Computed values

orthorhombic Pd5Ag3 [No. 38]
functional: HSE06 hybrid DFT
density of states within about 0.4 eV of the Fermi level: 0.591 states/eV per atom

tetragonal Mg5RhAg [No. 123], lead on the silver site, 1-in-4 replacement
functional: HSE06 hybrid DFT
density of states within about 0.4 eV of the Fermi level: 0.335 states/eV per atom